crystal; case; functional; remark; ΔBE(Hf 4f7/2) vs. the substrate peak [eV]
fluorinated monoclinic HfO2(001), with 7.6 bridging F per nm²; "surface Hf atom (bonded to 4 O and 2 F, and to F of the adsorbate; 1.0 Å below the adsorbate-free surface's top heavy atom) beside intact adsorbed MoF6, coverage 0.95 per nm²"; HSE06 ΔSCF on r²SCAN+rVV10 geometries; "its lab check passed, but had no case like this; one of several forms of this termination; the surface is metastable, as it has a lower form; partly dissociated, with a bond stretched by over 18%; at best metastable, as a reacted form is lower; less sure for a transition metal in a compound"; 0.99